{"compound": "iron metagermanate clinopyroxene(001)", "system": "10.0 Å film", "method": "HSE", "remark": "doubtful: it includes the strain energy of another functional's geometry", "surface energy [J/m²]": 1.01}
{"compound": "hcp Ag", "space_group": "P63/mmc", "system": "(10-11) surface, 6.6 Å film", "method": "SCC-DFTB (tight binding)", "surface energy [J/m²]": 1.18, "observed": "Ag (Fm-3m): mean surface energy 1.1 J/m² (solid-vapour, at the melting point)"}
{"compound": "MgHg4SeTe4", "space_group": "Imm2", "system": "(100) surface, 6.8 Å film", "method": "GGA-PBEsol", "surface energy [J/m²]": 0.23}
{"compound": "IrNb(001)", "space_group": "P2₁/m, no. 11", "system": "14.6 Å film", "method": "SevenNet-l3i5 (machine-learned potential)", "surface energy [J/m²]": 1.91}
{"compound": "CaZn3Ga", "space_group": "I4mm", "system": "(100) surface, 6.3 Å film", "method": "HISS", "remark": "doubtful: it includes the strain energy of another functional's geometry", "surface energy [J/m²]": 1.01}
{"compound": "CuGeSr(110)", "space_group": "I4₁md, no. 109", "system": "12.1 Å film", "method": "SG4", "remark": "doubtful: it includes the strain energy of another functional's geometry", "surface energy [J/m²]": 0.92}
{"compound": "β-HNSr(010)", "system": "9.7 Å film", "method": "vdW-DF-cx", "remark": "doubtful: it includes the strain energy of another functional's geometry", "surface energy [J/m²]": 0.93}
{"compound": "Hf2TiNbN4", "space_group": "R3m", "system": "(11-20) surface, 6.2 Å film", "method": "HSE", "remark": "doubtful: it includes the strain energy of another functional's geometry", "surface energy [J/m²]": 2.60}
{"compound": "Hg₅SeTe₄(100)", "space_group": "I4̄, no. 82", "system": "20.3 Å film", "method": "r2SCAN+D3(BJ)", "surface energy [J/m²]": 0.34}
{"compound": "Si₄W₃(100)", "space_group": "I4/mmm, no. 139", "system": "6.3 Å film", "method": "GGA-PBEsol", "surface energy [J/m²]": 3.19}
{"compound": "MgPd8", "space_group": "I4/mmm", "system": "(100) surface, 8.3 Å film", "method": "r2SCAN+SOC", "remark": "doubtful: it includes the strain energy of another functional's geometry", "surface energy [J/m²]": 1.83}
{"compound": "LaPbPd(101̄0)", "space_group": "P6̄2m, no. 189", "system": "6.7 Å film", "method": "r²SCAN", "surface energy [J/m²]": 1.05}
{"compound": "Al₂NbPt₃(101)", "space_group": "P4/mmm, no. 123", "system": "10.9 Å film", "method": "r²SCAN", "surface energy [J/m²]": 1.93}
{"compound": "AuCu(110)", "space_group": "Pm3̄m, no. 221", "system": "4.3 Å film", "method": "DFT-LDA", "remark": "doubtful: it includes the strain energy of another functional's geometry", "surface energy [J/m²]": 1.46}
{"compound": "Cd₂Mg₂STe₃(010)", "space_group": "Cm, no. 8", "system": "6.7 Å film", "method": "PET-OMAD-S+D3(BJ) (machine-learned potential)", "surface energy [J/m²]": 0.56}
{"compound": "CaFeGe₂Ir(100)", "space_group": "I4̄m2, no. 119", "system": "8.1 Å film", "method": "HSE", "remark": "doubtful: it includes the strain energy of another functional's geometry", "surface energy [J/m²]": 1.08}